Calculated properties

CaCl2 (Fm-3m, No. 225) was studied in r²SCAN (remark: without LO-TO splitting), where its highest zone-center phonon frequency equals 200 cm-1. Within LAK, AsSiW6 (Pm-3, No. 200) is found to have a formation energy of 0.26 eV/atom.